We ran r2SCAN on a neutral missing Au atom (next to 8 Au and 2 Cu) in CuAu$_{11}$Sr (#2) (26-atom simulation cell, with respect to the elemental phases) and found that its E$_{f}$ is 0.8 eV.